Computed values

compound  space group  case  theory  ΔH_f [eV/atom]
SiAs₂Se₅  P1̄, triclinic  -  r2SCAN+rVV10  -0.21
dolomite-type barium titanium borate  -  -  r2SCAN+rVV10  -3.10
Cu₂RhTiO₆  P1̄, triclinic  -  DFT (r2SCAN)  -1.52
Si₃P₂H₆  I2₁3, cubic  -  DFT (r2SCAN)  -0.07
LaCoInO5  Pnma  -  r2SCAN+U  -2.03
Cs9MgI11  P63  -  DFT (r2SCAN)  -1.65
Nb4Si  R32  no spin  DFT (r2SCAN)  -0.35
SnNb2O5  P1  -  r2SCAN+rVV10  -2.51